{"compound": "ThCl4", "space_group": "I41/a", "system": "(100) surface, 9.7 Å film", "method": "hybrid DFT (HSE06)", "surface formation energy [J/m2]": 0.10}
{"compound": "B2 CoSc (110) surface", "system": "13.0 Å film", "method": "WC", "remark": "doubtful: it includes the strain energy of another functional's geometry", "surface formation energy [J/m2]": 2.00}
{"compound": "GeLa2Ni3 (11-20) surface", "space_group": "P-6m2", "system": "6.1 Å film", "method": "PET-OMat-S (machine-learned potential)", "surface formation energy [J/m2]": 1.21}
{"compound": "ordered CdS0.2Te0.8 (010) surface", "space_group": "Cm", "system": "9.0 Å film", "method": "Stillinger-Weber (force field)", "surface formation energy [J/m2]": 0.61}
{"compound": "CsMo3S3", "space_group": "P63/m", "system": "(0001) surface, 11.0 Å film", "method": "DFT-PBEsol", "surface formation energy [J/m2]": 0.97}
{"compound": "NiPt2Y3 (001) surface", "space_group": "P2_1/m", "system": "10.5 Å film", "method": "MACE-MPA-0 (machine-learned potential)", "surface formation energy [J/m2]": 1.14}
{"compound": "Al4Ge2NiSc2 (001) surface", "space_group": "I4/mmm", "system": "9.3 Å film", "method": "HSEsol", "remark": "doubtful: it includes the strain energy of another functional's geometry", "surface formation energy [J/m2]": 1.22}
{"compound": "Nb5Te4 (110) surface", "space_group": "I4/m", "system": "7.3 Å film", "method": "r²SCAN+SOC", "remark": "doubtful: it includes the strain energy of another functional's geometry", "surface formation energy [J/m2]": 0.43}
{"compound": "GeOSc (100) surface", "space_group": "P4/nmm", "system": "9.2 Å film", "method": "DFT (r2SCAN)", "surface formation energy [J/m2]": 1.08}
{"compound": "Ga3Ge2PtSc2Y (010) surface", "space_group": "Amm2", "system": "11.9 Å film", "method": "DFT (r2SCAN)", "surface formation energy [J/m2]": 0.88}
{"compound": "AuMg2Sr (110) surface", "space_group": "Cmcm", "system": "8.2 Å film", "method": "MACE-MPA-0 (machine-learned potential)", "surface formation energy [J/m2]": 0.63}
{"compound": "FeNi3Pt4 (100) surface", "space_group": "I4/mmm", "system": "5.7 Å film", "method": "DFT-PBEsol", "surface formation energy [J/m2]": 2.51}
{"compound": "Au2NiSn4 (001) surface", "space_group": "C2/m", "system": "11.5 Å film", "method": "DFT-PBEsol", "surface formation energy [J/m2]": 0.97}
{"compound": "GeRhTe (001) surface", "space_group": "Pbca", "system": "11.5 Å film", "method": "DFT (r2SCAN)", "surface formation energy [J/m2]": 0.73}
{"compound": "Cu6La2P3 (10-10) surface", "space_group": "P-62m", "system": "12.4 Å film", "method": "PET-OMat-S (machine-learned potential)", "surface formation energy [J/m2]": 0.88}
{"compound": "CrMo (110) surface", "space_group": "Pm-3m", "system": "6.3 Å film", "method": "hybrid DFT (HSE06)", "remark": "doubtful: it includes the strain energy of another functional's geometry", "surface formation energy [J/m2]": 3.60}